| formula | system | method | remark | result |
|---|---|---|---|---|
| In-Ga-Zn oxide (amorphous, 1:1:2 metal atomic ratio) | Zn atom (neighbours O at 1.96, 1.98, 1.99 and 2.07 Å; nearest metal In at 2.98 Å; 2.23 Å from the defect) at an O vacancy (charge +1; the missing O was bonded to 1 Ga and 3 Zn; nearest metals Ga at 1.8 Å, Zn at 2.1 Å, Zn at 2.2 Å, Zn at 2.2 Å and In at 2.9 Å) | LAK on r2SCAN geometries | a learned potential made the glass; it may ionize in a larger cell; this form is never the stable one in HSE06 | l = 0 component of the spin population in the atom's PAW augmentation sphere 0.003 electrons; atomic p spin population (PAW sphere) 0.003 electrons; atomic d spin population ρd within the PAW radius 0.008 electrons |
| a-InGaZnO4 at a low density of 5.53 g/cm³ | Zn atom (neighbours O at 1.87, 1.95 and 2.00 Å; nearest metal In at 3.02 Å; 2.02 Å from the defect) at an O vacancy (charge +1; the missing O was bonded to 2 In, 1 Ga and 1 Zn; nearest metals Ga at 1.7 Å, Zn at 2.0 Å, In at 2.5 Å, In at 2.9 Å and Ga at 3.2 Å) | HSE06 on r2SCAN geometries | a learned potential made the glass; this form is never the stable one in HSE06 | l = 0 component of the spin population in the atom's PAW augmentation sphere 0.020 electrons; atomic p spin population (PAW sphere) 0.025 electrons; atomic d spin population ρd within the PAW radius 0.010 electrons |
| amorphous In-Ga-Zn oxide (In:Ga:Zn = 4:2:3) | In atom (neighbours O at 2.10, 2.12, 2.19, 2.22 and 2.26 Å; H at 2.01 Å; nearest metal Zn at 3.03 Å; 2.01 Å from the defect) at interstitial H (charge 0; as H on metal; nearest metals In at 2.0 Å, In at 2.2 Å, Ga at 2.3 Å, In at 2.5 Å and In at 3.3 Å) | r²SCAN | a learned potential made the glass; this form is never the stable one in HSE06 | l = 0 component of the spin population in the atom's PAW augmentation sphere -0.001 electrons; atomic p spin population (PAW sphere) 0.015 electrons; atomic d spin population ρd within the PAW radius 0.015 electrons |
| amorphous Ga2O3 | Ga atom (neighbours O at 1.84, 1.87 and 1.89 Å; nearest metal Ga at 3.01 Å; 1.67 Å from the defect) with the most spin in its sphere at an O vacancy (charge +1; the missing O was bonded to 3 Ga; nearest metals Ga at 1.7 Å, Ga at 2.1 Å, Ga at 2.4 Å, Ga at 3.2 Å and Ga at 3.4 Å) | LAK on r2SCAN geometries | a learned potential made the glass; this form is never the stable one in HSE06 | l = 0 component of the spin population in the atom's PAW augmentation sphere 0.188 electrons; atomic p spin population (PAW sphere) 0.127 electrons; atomic d spin population ρd within the PAW radius -0.005 electrons |
| amorphous In-Ga-Zn oxide (In:Ga:Zn = 1:3:2) | Ga atom (neighbours O at 1.83, 1.85, 1.86 and 1.92 Å; nearest metal Zn at 3.08 Å; 4.72 Å from the defect) at an O vacancy (charge +1; the missing O was bonded to 2 In and 1 Ga; nearest metals In at 1.6 Å, In at 2.3 Å, Ga at 2.8 Å, Zn at 3.3 Å and Ga at 3.4 Å) | r²SCAN | a learned potential made the glass; this form is never the stable one in HSE06 | l = 0 component of the spin population in the atom's PAW augmentation sphere 0.002 electrons; atomic p spin population (PAW sphere) 0.002 electrons; atomic d spin population ρd within the PAW radius 0.001 electrons |
| In-Ga-Zn oxide (amorphous, 3:1:2 metal atomic ratio) | O atom (neighbours Ga at 1.83 Å (which has 5 O), In at 2.08 Å (4 O), In at 2.18 Å (6 O); 3.08 Å from the defect) at an O vacancy (charge +1; the missing O was bonded to 4 In; nearest metals In at 1.9 Å, In at 2.2 Å, In at 2.3 Å, In at 2.4 Å and Ga at 3.4 Å) | r²SCAN | a learned potential made the glass; it may ionize in a larger cell | l = 0 component of the spin population in the atom's PAW augmentation sphere 0.004 electrons; atomic p spin population (PAW sphere) 0.064 electrons |
| amorphous In-Zn-O with In:Zn = 2:1 | O atom (neighbours Zn at 2.02 Å (which has 4 O), Zn at 2.03 Å (4 O), In at 2.11 Å (3 O), In at 2.38 Å (6 O); 1.67 Å from the defect) at an O vacancy (charge +1; the missing O was bonded to 1 In and 3 Zn; nearest metals Zn at 1.9 Å, Zn at 2.4 Å, In at 2.4 Å, Zn at 2.5 Å and In at 3.3 Å) | r²SCAN | a learned potential made the glass; this form is never the stable one in HSE06 | l = 0 component of the spin population in the atom's PAW augmentation sphere 0.007 electrons; atomic p spin population (PAW sphere) 0.088 electrons |
| In-Ga-Zn oxide (amorphous, 2:1:1 metal atomic ratio) | Ga atom (neighbours O at 1.86 and 1.88 Å; H at 1.78 Å; nearest metal Zn at 2.97 Å; 1.78 Å from the defect) with the most spin in its sphere at an O vacancy holding one H (charge 0; as H on metal; the missing O was bonded to 1 In, 1 Ga and 1 Zn; nearest metals Zn at 2.0 Å, Ga at 2.2 Å, In at 2.2 Å, Ga at 3.0 Å and Zn at 3.5 Å) | HSE06 on r2SCAN geometries | a learned potential made the glass; the structure isn't a minimum in HSE06; it may ionize in a larger cell; this form is never the stable one in HSE06 | l = 0 component of the spin population in the atom's PAW augmentation sphere 0.147 electrons; atomic p spin population (PAW sphere) 0.110 electrons; atomic d spin population ρd within the PAW radius 0.006 electrons |
| amorphous In-Ga oxide (In:Ga = 1:5) | Ga atom (neighbours O at 1.89, 1.92, 2.02 and 2.04 Å; nearest metal Ga at 3.08 Å; 1.86 Å from the defect) with the most spin in its sphere at an O vacancy (charge +1; the missing O was bonded to 1 In and 2 Ga; nearest metals Ga at 1.9 Å, In at 2.2 Å, Ga at 2.4 Å, Ga at 3.4 Å and Ga at 3.7 Å) | HSE06 on r2SCAN geometries | a learned potential made the glass; this form is never the stable one in HSE06 | l = 0 component of the spin population in the atom's PAW augmentation sphere 0.105 electrons; atomic p spin population (PAW sphere) 0.085 electrons; atomic d spin population ρd within the PAW radius 0.011 electrons |
| amorphous Ga-Zn oxide (Ga:Zn = 5:1) | H atom (neighbours Zn at 1.93 Å (which has 4 O), Ga at 2.16 Å (4 O); nearest O at 2.29 and 2.40 Å) with the most spin in its sphere at interstitial H (charge 0; as H on metal; nearest metals Zn at 1.9 Å, Ga at 2.2 Å, Ga at 2.8 Å, Ga at 2.9 Å and Ga at 3.0 Å) | LAK on r2SCAN geometries | a learned potential made the glass; this form is never the stable one in HSE06 | l = 0 component of the spin population in the atom's PAW augmentation sphere 0.309 electrons |
| In-Ga-Zn oxide (amorphous, 1:3:6 metal atomic ratio) | Ga atom (neighbours O at 1.81, 1.84, 1.87 and 1.88 Å; nearest metal Zn at 2.89 Å; 2.83 Å from the defect) at interstitial H (charge 0; as H on metal; nearest metals Zn at 1.7 Å, Zn at 1.7 Å, Ga at 2.8 Å, Zn at 2.8 Å and Zn at 3.1 Å) | LAK on r2SCAN geometries | a learned potential made the glass; the structure isn't a minimum in HSE06; this form is never the stable one in HSE06 | l = 0 component of the spin population in the atom's PAW augmentation sphere -0.002 electrons; atomic p spin population (PAW sphere) -0.003 electrons; atomic d spin population ρd within the PAW radius 0.001 electrons |
| amorphous Ga-Zn oxide (Ga:Zn = 1:5) | Zn atom (neighbours O at 1.90, 1.93, 2.01 and 2.11 Å; nearest metal Zn at 2.87 Å; 5.01 Å from the defect) at an O vacancy (charge +1; the missing O was bonded to 1 Ga and 3 Zn; nearest metals Ga at 1.8 Å, Zn at 2.3 Å, Zn at 2.3 Å, Zn at 2.4 Å and Zn at 3.5 Å) | HSE06 on r2SCAN geometries | a learned potential made the glass; this form is never the stable one in HSE06 | l = 0 component of the spin population in the atom's PAW augmentation sphere 0.003 electrons; atomic p spin population (PAW sphere) 0.003 electrons; atomic d spin population ρd within the PAW radius 0.001 electrons |
| amorphous Ga-Zn-O with Ga:Zn = 1:1 | Zn atom (neighbours O at 1.91, 1.93, 1.96 and 2.00 Å; nearest metal Ga at 3.10 Å; 7.06 Å from the defect) at an O vacancy holding one H (charge 0; as H on metal; the missing O was bonded to 1 Ga and 3 Zn; nearest metals Zn at 1.7 Å, Zn at 2.0 Å, Ga at 2.2 Å, Zn at 2.3 Å and Ga at 3.3 Å) | r²SCAN | a learned potential made the glass; this form is never the stable one in HSE06 | l = 0 component of the spin population in the atom's PAW augmentation sphere 0.002 electrons; atomic p spin population (PAW sphere) 0.001 electrons; atomic d spin population ρd within the PAW radius 0.002 electrons |
| In-Ga-Zn oxide (amorphous, 3:1:1 metal atomic ratio) | O atom (neighbours In at 2.11 Å (which has 5 O), In at 2.13 Å (6 O), In at 2.26 Å (7 O), In at 2.31 Å (6 O); 2.81 Å from the defect) at an O vacancy (charge +1; the missing O was bonded to 3 In; nearest metals In at 2.0 Å, In at 2.1 Å, In at 2.3 Å, In at 3.3 Å and Ga at 3.6 Å) | r²SCAN | a learned potential made the glass; it may ionize in a larger cell; this form is never the stable one in HSE06 | l = 0 component of the spin population in the atom's PAW augmentation sphere 0.003 electrons; atomic p spin population (PAW sphere) 0.024 electrons |
| In-Ga-Zn oxide (amorphous, 4:1:1 metal atomic ratio) | O atom (neighbours Ga at 1.86 Å (which has 4 O), Zn at 2.14 Å (5 O), In at 2.24 Å (5 O), In at 2.27 Å (5 O); 3.03 Å from the defect) at an O vacancy (charge +1; the missing O was bonded to 3 In; nearest metals In at 1.8 Å, In at 2.3 Å, In at 2.7 Å, In at 3.8 Å and In at 3.9 Å) | r²SCAN | a learned potential made the glass; it may ionize in a larger cell; this form is never the stable one in HSE06 | l = 0 component of the spin population in the atom's PAW augmentation sphere 0.009 electrons; atomic p spin population (PAW sphere) 0.052 electrons |
| amorphous In-Ga-Zn oxide (In:Ga:Zn = 5:1:6) | Zn atom (neighbours O at 1.89, 1.89 and 1.92 Å; H at 1.77 Å; nearest metal Zn at 2.79 Å; 1.77 Å from the defect) at interstitial H (charge 0; as H on metal; nearest metals Zn at 1.8 Å, Zn at 1.8 Å, Zn at 1.8 Å, In at 2.9 Å and Zn at 3.3 Å) | HSE06 on r2SCAN geometries | a learned potential made the glass; the structure isn't a minimum in HSE06; this form is never the stable one in HSE06 | l = 0 component of the spin population in the atom's PAW augmentation sphere -0.007 electrons; atomic p spin population (PAW sphere) 0.014 electrons; atomic d spin population ρd within the PAW radius 0.042 electrons |
| amorphous In-Ga-Zn oxide (In:Ga:Zn = 1:2:1) | O atom (neighbours Zn at 1.90 Å (which has 4 O), In at 2.15 Å (5 O), In at 2.16 Å (6 O); 5.32 Å from the defect) at an O vacancy holding one H (charge 0; as H on metal; the missing O was bonded to 1 In and 2 Ga; nearest metals Ga at 1.9 Å, Ga at 1.9 Å, Zn at 3.0 Å, Ga at 3.1 Å and Ga at 3.2 Å) | r²SCAN | a learned potential made the glass; this form is never the stable one in HSE06 | l = 0 component of the spin population in the atom's PAW augmentation sphere 0.008 electrons; atomic p spin population (PAW sphere) 0.048 electrons |
| amorphous Ga-Zn-O with Ga:Zn = 1:2 | Zn atom (neighbours O at 1.93, 1.99 and 2.01 Å; nearest metal Zn at 2.69 Å; 2.11 Å from the defect) at an O vacancy holding one H (charge 0; as H on metal; the missing O was bonded to 1 Ga and 2 Zn; nearest metals Ga at 1.8 Å, Zn at 1.9 Å, Zn at 2.1 Å, Zn at 3.0 Å and Ga at 3.4 Å) | r²SCAN | a learned potential made the glass; this form is never the stable one in HSE06 | l = 0 component of the spin population in the atom's PAW augmentation sphere 0.024 electrons; atomic p spin population (PAW sphere) 0.040 electrons; atomic d spin population ρd within the PAW radius 0.022 electrons |
| In-Ga-Zn oxide (amorphous, 2:3:1 metal atomic ratio) | In atom (neighbours O at 2.06, 2.17, 2.18, 2.27, 2.30 and 2.45 Å; nearest metal Zn at 2.99 Å; 5.89 Å from the defect) at an O vacancy (charge +1; the missing O was bonded to 2 In and 1 Ga; nearest metals In at 2.3 Å, In at 2.4 Å, Ga at 2.9 Å, In at 3.0 Å and Zn at 3.4 Å) | LAK on r2SCAN geometries | a learned potential made the glass; it may ionize in a larger cell; this form is never the stable one in HSE06 | l = 0 component of the spin population in the atom's PAW augmentation sphere 0.004 electrons; atomic p spin population (PAW sphere) 0.000 electrons; atomic d spin population ρd within the PAW radius 0.000 electrons |
| amorphous In-Ga-Zn oxide (In:Ga:Zn = 2:1:3) | O atom (neighbours Zn at 1.98 Å (which has 3 O), In at 2.09 Å (5 O), In at 2.16 Å (6 O), In at 2.23 Å (4 O); 2.53 Å from the defect) at an O vacancy holding one H (charge 0; as H on metal; the missing O was bonded to 2 In and 2 Zn; nearest metals Zn at 1.9 Å, In at 2.0 Å, Zn at 2.0 Å, In at 2.5 Å and In at 3.5 Å) | r²SCAN | a learned potential made the glass; it may ionize in a larger cell; this form is never the stable one in HSE06 | l = 0 component of the spin population in the atom's PAW augmentation sphere 0.005 electrons; atomic p spin population (PAW sphere) 0.041 electrons |
| amorphous In-Ga-O with In:Ga = 1:1 | In atom (neighbours O at 2.05, 2.06 and 2.08 Å; nearest metal In at 3.19 Å; 1.56 Å from the defect) with the most spin in its sphere at an O vacancy holding one H (charge 0; as H on metal; the missing O was bonded to 3 In and 1 Ga; nearest metals In at 1.6 Å, Ga at 2.2 Å, In at 2.3 Å, In at 3.3 Å and Ga at 3.6 Å) | HSE06 on r2SCAN geometries | a learned potential made the glass; this form is never the stable one in HSE06 | l = 0 component of the spin population in the atom's PAW augmentation sphere 0.122 electrons; atomic p spin population (PAW sphere) 0.093 electrons; atomic d spin population ρd within the PAW radius 0.009 electrons |
| In-Ga-Zn oxide (amorphous, 1:4:1 metal atomic ratio) | O atom (neighbours Zn at 1.98 Å (which has 4 O), In at 2.08 Å (5 O), In at 2.14 Å (6 O); 3.71 Å from the defect) at an O vacancy holding one H (charge 0; as H on metal; the missing O was bonded to 3 Ga; nearest metals Ga at 1.8 Å, Ga at 2.0 Å, Ga at 2.3 Å, In at 2.9 Å and Zn at 3.1 Å) | LAK on r2SCAN geometries | a learned potential made the glass; the structure isn't a minimum in HSE06; this form is never the stable one in HSE06 | l = 0 component of the spin population in the atom's PAW augmentation sphere 0.007 electrons; atomic p spin population (PAW sphere) 0.078 electrons |
| amorphous In-Zn-O with In:Zn = 1:2 | Zn atom (neighbours O at 1.91, 1.97 and 2.00 Å; H at 1.64 Å; nearest metal Zn at 2.72 Å; 1.64 Å from the defect) at an O vacancy holding one H (charge 0; as H on metal; the missing O was bonded to 1 In and 3 Zn; nearest metals Zn at 2.0 Å, Zn at 2.2 Å, Zn at 2.3 Å, In at 2.4 Å and Zn at 2.7 Å) | LAK on r2SCAN geometries | a learned potential made the glass; it may ionize in a larger cell; this form is never the stable one in HSE06 | l = 0 component of the spin population in the atom's PAW augmentation sphere 0.003 electrons; atomic p spin population (PAW sphere) 0.005 electrons; atomic d spin population ρd within the PAW radius 0.002 electrons |
| In-Ga-Zn oxide (amorphous, 5:1:3 metal atomic ratio) | H atom (neighbours Ga at 1.68 Å (which has 3 O), In at 2.13 Å (5 O); nearest O at 2.74 and 2.75 Å) at an O vacancy holding one H (charge 0; as H on metal; the missing O was bonded to 2 In, 1 Ga and 1 Zn; nearest metals Ga at 2.0 Å, In at 2.1 Å, In at 2.2 Å, Zn at 2.4 Å and In at 3.4 Å) | r²SCAN | a learned potential made the glass; this form is never the stable one in HSE06 | l = 0 component of the spin population in the atom's PAW augmentation sphere 0.022 electrons |